DFT results

When HgAlSBr (space group P3m1) is calculated with HSE06+D3, the density is 4.919 g/cm³, the mean distance to the nearest neighbour is 2.605 Å, the lattice constant a is 3.656 Å, the lattice constant c is 9.900 Å and the mean distance from the Br site to its first shell of neighbours is 2.225 Å.
We ran DFT-PBEsol on AgAlSO5 (space group C2/c) and found that its static dielectric constant is 26.5.
We ran DFT-PBEsol on triclinic MgHg2PbTeS3 (space group No. 1) and found that its density is 6.461 g/cm³, its mean distance to the nearest neighbour is 2.538 Å, its lattice constant a is 5.995 Å, its lattice constant b is 6.003 Å, its lattice constant c is 7.036 Å and its mean distance from Te to its 4 nearest neighbours is 2.861 Å.
When rhombohedral Tl2MgS4 (space group No. 166) is calculated with BEEF-vdW, the mean electron effective mass is 0.13 electron masses.